Calculations on monoclinic Se (space group C2/m) (at 4.5 gigapascals) with r²SCAN yield a longest Se–X distance (X = first-shell neighbor) of 3.016 Å and a change in cell volume of -6.670 %.